DFT results

Q: What does DFT-HSE06 give for Hg2Zn4Se3Te3 (P3m1, trigonal)?
A: The calculated band gap is 0.28 eV.

Q: What does DFT-PBEsol give for NiZnSe2 (R-3m, rhombohedral) (under biaxial strain of -2.4% in the (0001) plane)?
A: The cell volume per atom is 16.1 Å3/atom.

Task: estimate the MS2 result for Co2Pd2Si3Ge (Pm, monoclinic) (remark: doubtful: it includes the strain energy of another functional's geometry).
Answer: ΔHf -0.36 eV per atom

Task: estimate the DFT-PBEsol result for KCuVN2 (P-4m2, tetragonal) (-1.5% (001) biaxial strain, out-of-plane dimension fixed).
Answer: calculated band gap 0.00 eV